First-principles data

Formula & System & Method & Remark & Result \\
\hline
Ga vacancy with extra H near the interface of a-Al$_{2}$O$_{3}$ deposited on a-InGaZnO$_{4}$ & within non-crystalline InGaZnO$_{4}$, 2.2 Å from interface no. 1 & HISS & one site in one model; a metastable level in HSE06; the passivant doesn't stay bonded at the defect; includes a wider rearrangement of the stack; an unsure charge correction; its depth differs with its charge; the same calculation in HSE06 missed its lab check & transition level above valence band of amorphous InGaZnO4 (+4/+3) 2.49 eV; transition level above valence band of amorphous InGaZnO4 (-1/-2) 1.88 eV \\
V_Ga + 2H complex near the amorphous SiO$_{2}$/amorphous InGaZnO$_{4}$ interface & within non-crystalline InGaZnO$_{4}$, 2.6 Å from interface no. 1 & TASK & one site in one model; a metastable level in HSE06; the glass itself may hold the carrier; includes a wider rearrangement of the stack; an unsure charge correction; the same calculation in HSE06 missed its lab check & transition level above valence band of amorphous InGaZnO4 (+4/+3) 0.53 eV \\